DFT results

## NbPS (No. 71), (001) surface, 6.0 Å thin film
LDA results
density of states within about 0.2 eV of the Fermi level: 0.494 states/eV per atom

## Cu3Au-type Au₃Li, (111) surface, 4.6 Å thin film
PW91 results
remark: doubtful: it includes the strain energy of another functional's geometry
surface energy: 0.56 J/m²

## Pt₅TlSi (No. 123), neutral Ptᵢ defect, +2.25% biaxial strain in the (001) plane of the ordered structure, 28-atom supercell
PBEsol results
density of states within about 0.4 eV of the Fermi level: 0.458 states/eV per atom

## CdCl₂ (No. 166), free-standing 2D crystal, number of layers: 1
PBE results
ionization energy: 7.98 eV

## Mg₂PCl (No. 187), (11-20) surface, 11.2 Å thin film
r2SCAN+rVV10 results
electron affinity: 3.13 eV

## AlFeCoNi (No. 139)
EAM (force field) results
bulk modulus: 137 GPa

## Ga₂Al₂SnO₈ (No. 12), neutral Vac_Al defect, 39-atom host supercell
HSE06 results
computed widest gap near the Fermi level: 2.379 eV
computed gap between filled and empty levels: 1.337 eV
net spin moment of the cell: 3 μB
largest spin moment on one atom: 0.699 μB

## NiB (No. 63), (001) surface, 7.4 Å thin film
LDA results
surface energy: 3.09 J/m²